[r2SCAN meta-GGA] tetragonal Au3In in I4/mmm: density ρ = 15.95 g cm⁻³, energy relative to competing phases = 8 meV atom⁻¹, cohesive energy of the solid = 3.30 eV per atom, total DOS at the Fermi energy = 0.29 per eV per atom
[r2SCAN meta-GGA] tetragonal ThTiO4 in I41/a: net spin moment = 0.0 μB/atom